{"compound": "Ag6GaAl", "space_group": "P4/mmm", "system": "Cd substituting for Ag (next to 8 Ag and 4 Ga), 1 in 24", "method": "hybrid DFT (HSE06)", "density of states within about 0.4 eV of the Fermi level [states/eV per atom]": 0.268}
{"compound": "TaPd7", "space_group": "C2/m, No. 12", "system": "V_Pd× (next to 8 Pd and 4 Ta), periodic cell with 32 atoms", "method": "DFT (PBEsol)", "density of states within about 0.4 eV of the Fermi level [states/eV per atom]": 0.599}
{"compound": "HfZrAsP", "space_group": "P6_3mc, No. 186", "system": "Sb_P, substituted fraction x = 1/8", "method": "DFT (PBEsol)", "density of states within about 0.4 eV of the Fermi level [states/eV per atom]": 0.283}
{"compound": "YHf2Rh3", "space_group": "P4/mmm", "method": "hybrid DFT (HSE06)", "density of states within about 0.4 eV of the Fermi level [states/eV per atom]": 0.520}
{"compound": "In3PAs2", "space_group": "P-3m1", "system": "neutral As interstitial, 24-atom cell", "method": "DFT (r2SCAN)", "remark": "doubtful: a label or description may not fit the structure that was computed", "density of states within about 0.4 eV of the Fermi level [states/eV per atom]": 0.328}
{"compound": "Ca2Pd3Ag", "space_group": "R-3m, No. 166", "system": "V_Pd×, periodic cell with 24 atoms", "method": "hybrid DFT (HSE06)", "density of states within about 0.4 eV of the Fermi level [states/eV per atom]": 0.317}
{"compound": "HfTi4Te10", "space_group": "P-3m1, No. 164", "system": "Se_Te (site 5 of 5), substituted fraction x = 1/30", "method": "optB88-vdW", "density of states within about 0.4 eV of the Fermi level [states/eV per atom]": 0.505}
{"compound": "ScNi3B2", "space_group": "Imma, No. 74", "system": "Ni_Sc×, periodic cell with 36 atoms", "method": "DFT (r2SCAN)", "density of states within about 0.4 eV of the Fermi level [states/eV per atom]": 0.449}